First-principles data

According to r2SCAN with HSE06 band edges, a barium-on-lanthanum antisite defect (BaLa) in Ba2LaTaO6 (#14) (in the growth that favours it most) (remark: further charges may be stable) has a formation energy with Fermi level at valence band top (charge 0) of 1.21 eV and a formation energy with Fermi level at valence band top (charge -1) of 2.29 eV.

According to r2SCAN with HSE06 band edges, Sb on Ge's site in CaGeO3 (I41/a) (site 8d at 0 0 0.5, in the growth that favours it most) has a formation energy with Fermi level at valence band top (charge +1) of -2.61 eV and a formation energy with Fermi level at valence band top (charge -1) of 5.16 eV.

According to r2SCAN with HSE06 band edges, Hf on Zr's site in ZrP2O7 (Pnnm) (in the growth that favours it most) (remark: The perfect crystal gains by a distortion that a defect or a carrier set off in another calculation, so it is probably unstable at 0 K, and these numbers are for the undistorted form) has a formation energy with Fermi level at valence band top (charge 0) of 0.20 eV.

According to r2SCAN with HSE06 band edges, a substitutional cobalt impurity at the titanium site (CoTi) in tetragonal barium titanium oxide (in the growth that favours it most) (remark: By its imaginary polar vibration the perfect crystal would distort at 0 K, and these numbers are for the undistorted form) has a formation energy with Fermi level at valence band top (charge 0) of 1.18 eV, a formation energy with Fermi level at valence band top (charge -1) of 2.20 eV, a formation energy with Fermi level at valence band top (charge -2) of 3.86 eV and a formation energy with Fermi level at valence band top (charge -3) of 6.92 eV.

At the r2SCAN with HSE06 band edges level, a substitutional carbon impurity at the oxygen site (CO) in Zn2GaO2N (#36) (in equilibrium with the phases into which the crystal would decompose) shows a formation energy with Fermi level at valence band top (charge +4) of 0.08 eV and a formation energy with Fermi level at valence band top (charge +3) of 0.85 eV.

According to r2SCAN+rVV10 with HSE06 band edges, a substitutional manganese impurity at the bismuth site (MnBi) in ordered Bi2Se1.5S1.5 (#26) (site 2b at 0.5 0.42 0.97, in the growth that favours it most) has a formation energy with Fermi level at valence band top (charge +3) of -0.42 eV.

At the r2SCAN with HSE06 band edges level, N on O's site in baddeleyite-type NbON (P21/c) (in equilibrium with the phases into which the crystal would decompose) shows a formation energy with Fermi level at valence band top (charge 0) of 2.40 eV and a formation energy with Fermi level at valence band top (charge -1) of 3.23 eV.

According to r2SCAN with HSE06 band edges, a vanadium-site vacancy (v_V) in magnesium pyrovanadate (Mg2V2O7) (#2) (site 2i at 0.46 0.15 0.36, in the growth that favours it most) has a formation energy with Fermi level at valence band top (charge 0) of 5.34 eV, a formation energy with Fermi level at valence band top (charge -1) of 7.66 eV and a formation energy with Fermi level at valence band top (charge -2) of 10.69 eV.

According to r2SCAN with HSE06 band edges, a substitutional nitrogen impurity at the oxygen site (NO) in orthorhombic perovskite YGaO3 (site 8d at 0.2 0.55 0.7, in the growth that favours it most) has a formation energy with Fermi level at valence band top (charge +2) of -0.26 eV.

At the r2SCAN with HSE06 band edges level, a substitutional aluminum impurity at the germanium site (AlGe) in BaGa2Ge2O8 (#14) (site 4e at 0.06 0.08 0.74, in the growth that favours it most) (remark: further charges may be stable) shows a formation energy with Fermi level at valence band top (charge 0) of 1.77 eV and a formation energy with Fermi level at valence band top (charge -1) of 3.86 eV.

According to r2SCAN with HSE06 band edges, Rb on the Li site in Li2 O4 Rb2 Si1 (P$\bar{1}$, #2) (2i site at (0.2, 0.59, 0.42), under the growth conditions most favorable for the defect) has a formation energy with Fermi level at valence band top (charge +1) of 0.67 eV and a formation energy with Fermi level at valence band top (charge 0) of 1.92 eV.

According to r2SCAN with HSE06 band edges, the oxygen self-interstitial (O_i) in Bi12SnO20 (#197) (in the growth that favours it most) (remark: further charges may be stable) has a formation energy with Fermi level at valence band top (charge +2) of -0.02 eV.

According to r2SCAN with HSE06 band edges, Al on Hf's site in rutile HfO2 (P42/mnm) (in the growth that favours it most) has a formation energy with Fermi level at valence band top (charge 0) of 2.36 eV and a formation energy with Fermi level at valence band top (charge -1) of 3.31 eV.

At the r2SCAN+rVV10 with HSE06 band edges level, a substitutional gadolinium impurity at the gallium site (GdGa) in Ga5As3Se3 (#25) (site 2g at 0 0.34 0.01, in the growth that favours it most) shows a formation energy with Fermi level at valence band top (charge +1) of 1.56 eV and a formation energy with Fermi level at valence band top (charge 0) of 1.65 eV.

According to r2SCAN with HSE06 band edges, a substitutional nickel impurity at the magnesium site (NiMg) in Bi2Mg4O9 (#165) (site 4d at 1/3 2/3 0.02, in equilibrium with the phases into which the crystal would decompose) has a formation energy with Fermi level at valence band top (charge +1) of -0.79 eV.

According to r2SCAN with HSE06 band edges, a substitutional tungsten impurity at the antimony site (WSb) in lithium orthoantimonate (Li3SbO4) (#13) (in the growth that favours it most) has a formation energy with Fermi level at valence band top (charge +1) of -2.66 eV, a formation energy with Fermi level at valence band top (charge 0) of 1.41 eV and a formation energy with Fermi level at valence band top (charge -1) of 5.93 eV.

At the r2SCAN with HSE06 band edges level, a substitutional niobium impurity at the hafnium site (NbHf) in pyrochlore LHO (#227) (in the growth that favours it most) shows a formation energy with Fermi level at valence band top (charge +1) of -3.82 eV, a formation energy with Fermi level at valence band top (charge 0) of 0.51 eV, a formation energy with Fermi level at valence band top (charge -1) of 5.30 eV, a formation energy with Fermi level at valence band top (charge -2) of 10.17 eV and a formation energy with Fermi level at valence band top (charge -3) of 15.18 eV.

At the r2SCAN with HSE06 band edges level, a barium-on-silver antisite defect (BaAg) in BaAg2O2 (#141) (in equilibrium with the phases into which the crystal would decompose) shows a formation energy with Fermi level at valence band top (charge +1) of 0.16 eV.

According to r2SCAN with HSE06 band edges, S on N's site in SrTiN2 (P4/nmm) (site 2c at 0.25 0.25 0.68, in the growth that favours it most) (remark: further charges may be stable) has a formation energy with Fermi level at valence band top (charge +1) of 0.16 eV.

According to r2SCAN with HSE06 band edges, a substitutional lanthanum impurity at the barium site (La_Ba) in Ba5V3O12F (#176) (site 4f at 1/3 2/3 0.0, in the growth that favours it most) (remark: further charges may be stable) has a formation energy with Fermi level at valence band top (charge +1) of -3.72 eV and a formation energy with Fermi level at valence band top (charge 0) of 1.17 eV.

According to r2SCAN with HSE06 band edges, Mo on V's site in α-Zn2V2O7 (C2/c) (in the growth that favours it most) (remark: further charges may be stable) has a formation energy with Fermi level at valence band top (charge +1) of -2.45 eV and a formation energy with Fermi level at valence band top (charge 0) of 0.71 eV.

At the r2SCAN with HSE06 band edges level, Sc on Y's site in YScO3 (P63cm) (site 4b at 1/3 2/3 0.04, in the growth that favours it most) shows a formation energy with Fermi level at valence band top (charge +1) of -0.18 eV.

At the r2SCAN with HSE06 band edges level, a substitutional sulfur impurity at the oxygen site (SO) in BaNb2O4 (#57) (site 4d at 0.48 0.65 0.25, in the growth that favours it most) shows a formation energy with Fermi level at valence band top (charge 0) of 0.58 eV.

According to r2SCAN with HSE06 band edges, Pd on Na's site in Na2PdP2O7 (C2/c) (in the growth that favours it most) (remark: further charges may be stable) has a formation energy with Fermi level at valence band top (charge +1) of -0.61 eV and a formation energy with Fermi level at valence band top (charge -1) of 4.01 eV.

At the r2SCAN with HSE06 band edges level, a substitutional manganese impurity at the titanium site (MnTi) in Ti3O3N2 (#8) (site 2a at 0.73 0 0.89, in equilibrium with the phases into which the crystal would decompose) (remark: further charges may be stable) shows a formation energy with Fermi level at valence band top (charge +3) of -1.71 eV, a formation energy with Fermi level at valence band top (charge +2) of -0.86 eV, a formation energy with Fermi level at valence band top (charge +1) of -0.19 eV and a formation energy with Fermi level at valence band top (charge 0) of 1.02 eV.

According to r2SCAN with HSE06 band edges, a substitutional vanadium impurity at the yttrium site in Cs3Y(PO4)2 (#4) (site 2a at 0.16 0.15 0.66, in the growth that favours it most) has a formation energy with Fermi level at valence band top (charge +2) of -4.13 eV, a formation energy with Fermi level at valence band top (charge +1) of -2.62 eV, a formation energy with Fermi level at valence band top (charge 0) of 0.00 eV, a formation energy with Fermi level at valence band top (charge -1) of 4.25 eV and a formation energy with Fermi level at valence band top (charge -2) of 10.84 eV.

According to r2SCAN with HSE06 band edges, Nb on Zr's site in NaRhZrO4 (Imma) (in the growth that favours it most) has a formation energy with Fermi level at valence band top (charge +1) of -0.86 eV, a formation energy with Fermi level at valence band top (charge 0) of 1.07 eV and a formation energy with Fermi level at valence band top (charge -1) of 3.25 eV.

According to r2SCAN with HSE06 band edges, an oxygen-site vacancy (VO) in ordered Mg0.125Cd0.875O (#156) (site 1b at 1/3 2/3 0.89, in the growth that favours it most) (remark: further charges may be stable) has a formation energy with Fermi level at valence band top (charge 0) of -0.01 eV.

According to r2SCAN with HSE06 band edges, a substitutional aluminum impurity at the zinc site (AlZn) in ordered Cd0.75Zn0.25O (#31) (in the growth that favours it most) (remark: further charges may be stable; Its formation energy is below zero at every Fermi level, so either the crystal takes up this defect in bulk, or a competing phase that would limit it isn't listed) has a formation energy with Fermi level at valence band top (charge 0) of -0.85 eV.

At the r2SCAN with HSE06 band edges level, Si vacancy in Ca4SiN4 (P21/c) (in the growth that favours it most) shows a formation energy with Fermi level at valence band top (charge 0) of 4.40 eV.

At the r2SCAN with HSE06 band edges level, the indium self-interstitial (In_i) in wurtzite indium mononitride (in equilibrium with the phases into which the crystal would decompose) (remark: further charges may be stable) shows a formation energy with Fermi level at valence band top (charge +3) of 0.71 eV and a formation energy with Fermi level at valence band top (charge +2) of 1.34 eV.

According to r2SCAN with HSE06 band edges, a substitutional vanadium impurity at the terbium site in Tb3ONSe2 (#12) (site 4i at 0.39 0 0.06, in the growth that favours it most) (remark: further charges may be stable) has a formation energy with Fermi level at valence band top (charge +2) of -0.61 eV and a formation energy with Fermi level at valence band top (charge +1) of 0.65 eV.